Sr₃InAlSi₂ (010) [Imm2], thickness t = 9.5 Å by DFT-HSE06 => density of states within about 0.2 eV of the Fermi energy 0.377 states/eV per atom
CuCrGeS4 [C2/m], neutral Ge vacancy, 28-atom cell by r2SCAN+rVV10 (remark: doubtful: the moment doesn't fit the electron count, so bands are partly filled on this k-mesh) => total spin magnetic moment of the cell 0.672 Bohr magnetons, maximum atom-resolved spin moment 2.548 Bohr magnetons
Ir₃Si (101) [I4/mcm], thickness t = 6.6 Å by r2SCAN+SOC (remark: doubtful: it includes the strain energy of another functional's geometry) => E_surf 2.36 J m⁻²
BaPtTeO6 [P312], (11-20) surface, 5.3 Å film by r2SCAN+rVV10 (remark: doubtful: the cells may differ in a second way, such as a distortion that only some of them made, so their differences needn't come from the stated change) => E_vac − E_VBM 6.14 eV
TiZn₂ Laves phase, substitutional Ni on the Zn site (NiZn) (12-fold site), on 1 of 24 sublattice sites by DFT-PBEsol => density of states within about 0.4 eV of the Fermi energy 0.730 states/eV per atom, spin polarisation of the electronic states near the Fermi level -7.95 %, total spin magnetic moment of the cell 14.3 Bohr magnetons, maximum atom-resolved spin moment 1.026 Bohr magnetons
Nb₄NiPdS₈ [P1̄] by PET-OMat-S (machine-learned potential) => Voigt–Reuss–Hill shear modulus 40.60 GPa, VRH Young's modulus 106.4 GPa, highest Γ-point phonon frequency of the simulation cell 385.7 1/cm, energy of mixing ΔE_mix (reference states: Nb₂PdS₄ and Nb₂NiS₄, both in space group C2/m) 7.769 meV/atom, VRH Poisson's ratio 0.310, speed of sound (longitudinal, polycrystalline) 5.195 km/s
Sc5In2Al [I4/mmm], (100) surface, 11.1 Å film by r2SCAN+D3(BJ)-ATM => density of states within about 0.2 eV of the Fermi energy 1.258 states/eV per atom
Ca₂Ru₂BC [P4mm] by DFT-HSE06 => bulk modulus 63 GPa